{"compound": "ordered Bi2Se1.5S1.5", "space_group": "P2_1/m, #11", "method": "r2SCAN+rVV10", "ρ [g/cm3]": 7.30, "decomposition energy ΔEd (compound minus competing phases) [meV per atom]": 11, "cohesive energy (E_coh) [eV atom⁻¹]": 3.19}